Task: estimate the DFT-r2SCAN result for the (10-12) surface of HfTiCu (P63/mmc).
Answer: work function 3.93 eV

Task: estimate the RPBE result for the (301) surface of Al8Si (I4/mmm) (remark: on (301), next to Al).
Answer: activation barrier Ea for dissociating gaseous N2 on the surface, calculated with the RPBE functional 1.45 eV and RPBE energy of N2 fragments coadsorbed on neighboring sites -1.88 eV

Task: estimate the DFT-r2SCAN result for chalcopyrite-type CuPN2.
Answer: calculated density 5.33 g/cm^3 and atomisation energy per atom 4.48 eV/atom

Task: estimate the DFT-PBEsol result for Zr4Pt13Au3 (P-3m1).
Answer: net magnetization 0.00 Bohr magnetons per atom

Task: estimate the DFT-HSE06 result for Mg17Sb4Te11 (Imm2).
Answer: theoretical minimum direct band gap 2.54 eV and theoretical energy gap including spin-orbit interaction 2.33 eV

Task: estimate the DFT-r2SCAN result for BaNi2P4(101) (Fddd) (spin polarisation off).
Answer: E_surf 0.70 J/m^2

Q: What does r2SCAN+U give for MoO(AsO4) (Pnma)?
A: The net magnetization is 0.00 Bohr magnetons per atom.

Task: estimate the r2SCAN+rVV10 result for NaSnSi3P4 (C2/m).
Answer: volume per atom 22.4 Å³ per atom

Task: estimate the r2SCAN+rVV10 result for CsLiO(100) (Cmce).
Answer: ionization potential (semilocal DFT) 1.93 eV and electron affinity (semilocal DFT) -0.97 eV

Task: estimate the DFT-r2SCAN result for NaCa3GeSe3 (I-43m).
Answer: formation energy per atom -1.71 eV/atom

Task: estimate the the study of a defect (r2SCAN, against HSE06's band edges, with one trapped carrier's self-interaction removed) result for substitutional Li on the Mg site in chalcopyrite magnesium silicon diphosphide (I-42d).
Answer: defect formation energy at mid-gap under the most favorable growth conditions 0.63 eV

Task: estimate the DFT-r2SCAN result for BaAgAsS3 (P213).
Answer: formation energy per atom -0.98 eV/atom

Task: estimate the DFT (LDA) result for the (10-10) surface of HgSc2Hf2N3 (P63/mmc).
Answer: work function 3.82 eV

Task: estimate the DFT-HSE06 result for Mg17V6O32 (R-3m).
Answer: formation energy per atom -2.67 eV/atom

Task: estimate the the study of doping limits (r2SCAN, against HSE06's band edges) result for Ca2Ag3AuZr2O8 (P2).
Answer: p-type Fermi level limit above Ev 0.31 eV and n-type pinning energy below the CBM 2.04 eV

Q: What does r2SCAN+rVV10 give for Sr4As2O(110) (I4/mmm)?
A: The E_surf is 0.75 J/m^2.